Calculated properties

CuZnO2 (space group P4/mmm) by vdW-DF3-opt2 → near-Fermi-level density of states (DOS, window half-width ≈ 0.4 eV) 0.368 states/eV per atom, polycrystalline shear modulus in the Voigt-Reuss-Hill approximation 54.25 GPa, aggregate Young's modulus Y (VRH) 148.5 GPa, ZnO–CuO mixing energy (Fm-3m endmembers as reference) -0.072 meV per atom, polycrystalline Poisson's ratio ν (Hill average) 0.368, aggregate compressional wave velocity VP 6.112 km/s
Rh4Cr3 (space group C2/m) by GGA-PBEsol → near-Fermi-level density of states (DOS, window half-width ≈ 0.4 eV) 1.203 states/eV per atom, polycrystalline shear modulus in the Voigt-Reuss-Hill approximation 127.1 GPa, aggregate Young's modulus Y (VRH) 330.6 GPa, polycrystalline Poisson's ratio ν (Hill average) 0.301